First-principles data

CuF₄In in R3̄m, no. 166
functional: r2SCAN+rVV10
net magnetic moment: 0.0 μB/atom

Nb₂O₁₀Zr₃ in C2/m, no. 12
functional: PBEsol
volume: 11 Å³/atom

PdS (palladium monosulfide) in P6₃mc, no. 186
functional: LDA
density of states within about 0.2 eV of the Fermi level: 0.888 states/eV per atom
mean Fermi velocity: 4.277 10⁵ m/s

Br₂HfP₂Zr, free-standing 2D crystal, at the lattice parameters of HfZrP₂Cl₂
functional: HSE06@PBE
remark: doubtful
electron affinity: 4.1 eV

Hf₂N₅Ru₂V in I4/mmm, no. 139
functional: PBEsol
remark: doubtful
net magnetic moment: 0.1 μB/atom

H₂InNPb in P6̄m2, no. 187, at the lattice parameters of CaInNH₂
functional: WC
remark: doubtful
density of states within about 0.2 eV of the Fermi level: 0.106 states/eV per atom

B₄CoFe₃ in C222₁, no. 20
functional: PBEsol
net magnetic moment: 0.5 μB/atom

MoO₆Te in P4/mbm, no. 127
functional: GLLB-SC
remark: doubtful
hole mass (harmonic mean over directions): 1.964 m_e